Task: estimate the PBEsol result for ZnAgSc2 (No. 123).
Answer: V/N 18.6 Å^3/atom

Task: estimate the PBEsol result for SnGaFe (No. 216) (remark: not the ground state; doubtful).
Answer: V/N 16.9 Å^3/atom